First-principles data

Ir<sub>4</sub>MnGe<sub>6</sub> (#121)
functional: DFT (PBEsol)
remark: not the ground state
density of states within about 0.4 eV of the Fermi level: 0.268 states/eV per atom
spin polarisation near the Fermi level: -23.81 %
shear modulus (Hill average): 70.33 GPa
Young's modulus (Hill average): 185.3 GPa
elastic constant C11: 283.5 GPa
elastic constant C12: 112.2 GPa

Ni<sub>3</sub>CoTa<sub>4</sub>Si<sub>4</sub> (#25)
functional: vdW-DF2
density of states within about 0.4 eV of the Fermi level: 0.443 states/eV per atom

Ti3Ni4Ge4 (Immm), -0.5% biaxial strain in the (001) plane
functional: vdW-DF3-opt1
density of states within about 0.4 eV of the Fermi level: 0.603 states/eV per atom
energy relative to the unstrained cell: 0.848 meV/atom
mean in-plane stress, positive in tension: -1.657 GPa

Sn<sub>2</sub>Ni<sub>2</sub>Np (#139)
functional: DFT-LDA
density of states within about 0.4 eV of the Fermi level: 2.644 states/eV per atom
spin polarisation near the Fermi level: 26.00 %
largest spin moment on one atom: 3.761 μB

CuLa<sub>4</sub>O<sub>7</sub> (#12), uniaxial strain ε = +1.6% along [100]
functional: MGGAC
density of states within about 0.4 eV of the Fermi level: 0.064 states/eV per atom

Ti<sub>4</sub>Se<sub>5</sub>S<sub>3</sub> (#6)
functional: r²SCAN+D3(BJ)
density of states within about 0.4 eV of the Fermi level: 0.250 states/eV per atom

Pt6Cu8SnPb (P-1), -1% biaxial strain in the (001) plane
functional: HSE06 hybrid DFT
density of states within about 0.4 eV of the Fermi level: 0.232 states/eV per atom

Ga<sub>8</sub>CoLu<sub>2</sub> (#123)
functional: MS2
density of states within about 0.4 eV of the Fermi level: 0.332 states/eV per atom

Ga<sub>8</sub>Ni<sub>3</sub>CoCa<sub>4</sub> (#8)
functional: SG4
density of states within about 0.4 eV of the Fermi level: 0.529 states/eV per atom

V3AuN (P4/mmm), on the lattice of Mn3AuN
functional: MGGAC
density of states within about 0.4 eV of the Fermi level: 0.828 states/eV per atom

NbMg<sub>5</sub>O<sub>6</sub> (#12)
functional: MVS
remark: doubtful: a missing or small moment may come from starting with too little spin, or none
density of states within about 0.4 eV of the Fermi level: 0.567 states/eV per atom

CoFeRu<sub>4</sub>Sc<sub>6</sub> (#123), +3% [100] uniaxial strain, lateral dimensions fixed
functional: DFT (PBEsol)
density of states within about 0.4 eV of the Fermi level: 0.915 states/eV per atom
spin polarisation near the Fermi level: -19.81 %
largest spin moment on one atom: 1.964 μB
uniaxial stress, positive in tension: 6.292 GPa

ZrTeSe (#1)
functional: HSE06 hybrid DFT
density of states within about 0.4 eV of the Fermi level: 0.234 states/eV per atom

Co<sub>7</sub>PdPt<sub>4</sub> (#2)
functional: r2SCAN meta-GGA
density of states within about 0.4 eV of the Fermi level: 0.905 states/eV per atom
spin polarisation near the Fermi level: -69.51 %
largest spin moment on one atom: 2.030 μB

Ag3AuSb4Te4 (P-1), P-1 order with 33% unlike pairs
functional: HSE06 hybrid DFT
density of states within about 0.4 eV of the Fermi level: 0.234 states/eV per atom

C<sub>5</sub>Ge<sub>4</sub>Si<sub>7</sub> (#6)
functional: DFT (PBEsol)
density of states within about 0.4 eV of the Fermi level: 0.264 states/eV per atom

AgSbH6 (I4/mmm)
functional: HSE06 hybrid DFT
density of states within about 0.4 eV of the Fermi level: 0.103 states/eV per atom

GaNiCoTa (#129)
functional: DFT (PBEsol)
density of states within about 0.4 eV of the Fermi level: 0.638 states/eV per atom
spin polarisation near the Fermi level: -3.60 %
largest spin moment on one atom: 0.761 μB
energy relative to the F-43m order: -22.65 meV/atom

Ni<sub>2</sub>MnRhSe<sub>8</sub> (#12), P = 4 GPa
functional: HSE06 hybrid DFT
remark: not the ground state
density of states within about 0.4 eV of the Fermi level: 0.255 states/eV per atom
spin polarisation near the Fermi level: 35.14 %
largest spin moment on one atom: 3.613 μB

Cr<sub>4</sub>CP<sub>3</sub> (#5), P = 4 GPa
functional: MS-B86bl
density of states within about 0.4 eV of the Fermi level: 0.589 states/eV per atom

MgIn<sub>2</sub>SiSn<sub>2</sub> (#72), fixed MgIn<sub>2</sub>GaSn<sub>2</sub> cell
functional: optB88-vdW
density of states within about 0.4 eV of the Fermi level: 0.366 states/eV per atom

CuCoO<sub>4</sub> (#109), P = 12 GPa
functional: MS0
density of states within about 0.4 eV of the Fermi level: 0.431 states/eV per atom
spin polarisation near the Fermi level: -38.32 %
largest spin moment on one atom: 0.669 μB

Ti<sub>3</sub>Y<sub>5</sub>N<sub>8</sub> (#166), +1.6% [1-100] uniaxial strain, lateral dimensions fixed
functional: DFT (PBEsol)
density of states within about 0.4 eV of the Fermi level: 0.276 states/eV per atom
energy relative to the unstrained cell: 3.704 meV/atom
uniaxial stress, positive in tension: 5.968 GPa

TiMoWO9 (P4mm)
functional: DFT (PBEsol)
density of states within about 0.4 eV of the Fermi level: 0.426 states/eV per atom
spin polarisation near the Fermi level: -42.56 %
largest spin moment on one atom: 0.590 μB

PdPt<sub>4</sub>Fe (#123), 120-degree spiral spin configuration
functional: DFT (PBEsol)
remark: doubtful
density of states within about 0.4 eV of the Fermi level: 1.308 states/eV per atom
largest spin moment on one atom: 2.844 μB
energy relative to the parallel start: 104.8 meV per Fe atom

Sc2IrNi2Pt (C2/c), +2.25% shear strain between [001] and [010]
functional: vdW-DF-C09
density of states within about 0.4 eV of the Fermi level: 0.866 states/eV per atom

Zn<sub>4</sub>Mg<sub>6</sub>Sr (#187)
functional: HSE06 hybrid DFT
density of states within about 0.4 eV of the Fermi level: 0.335 states/eV per atom

VMnWReTa<sub>4</sub> (#25)
functional: DFT (PBEsol)
density of states within about 0.4 eV of the Fermi level: 0.676 states/eV per atom

In4Al2N3Sb3 (P3m1), at 1 GPa
functional: SCAN
density of states within about 0.4 eV of the Fermi level: 0.337 states/eV per atom

Mn<sub>5</sub>SeTe<sub>4</sub> (#119), spin-unpolarized
functional: mBEEF
density of states within about 0.4 eV of the Fermi level: 0.983 states/eV per atom

Mn<sub>2</sub>Gd<sub>2</sub>O<sub>7</sub> (#12), uniaxial strain ε = -3.6% along [100]
functional: PBEsol+SOC
density of states within about 0.4 eV of the Fermi level: 0.329 states/eV per atom
largest spin moment on one atom: 6.779 μB
largest orbital moment on one atom, in size: 0.023 μB

MnP<sub>2</sub> (#191)
functional: MS0
remark: not the ground state; doubtful: this method may have relaxed the cell to another structure than the given one
density of states within about 0.4 eV of the Fermi level: 0.481 states/eV per atom
spin polarisation near the Fermi level: 14.05 %
largest spin moment on one atom: 4.469 μB